DFT results

HSEsol run on Al1 B2 N3 in Imm2 finished: calculated band-gap energy = 4.31 eV
r2SCAN run on Cu2 Hg1 S1 Se3 Sn1 in Cm finished: highest zone-center phonon frequency of the computed cell = 307.3 cm^-1